Simulation summary

We ran DFT (r2SCAN) on YTc2 in Fd-3m and found that its mass per unit volume is 8.55 g/cc, its energy above the convex hull of competing phases is 31 meV per atom, its crystal binding energy relative to isolated atoms is 5.69 eV per atom and its density of states at the Fermi level is 1.13 per eV per atom. We ran DFT (r2SCAN) on Fe2Sb in R-3m (remark: the magnetic order is undecided) and found that its largest atomic magnetic moment is 2.78 μB, its J_s is 1.31 T, its unsigned degree of spin polarisation at E_F is 14 % and its FM stabilisation energy against the most favourable competing order is 2.9 meV per magnetic atom. We ran DFT (r2SCAN) on MgCoAlO4 in P4_122 and found that its net spin moment is 0.00 μB/atom. When Y12AuTa3O28 in P2 is calculated with r2SCANh, the volume is 13.2 Å3/atom.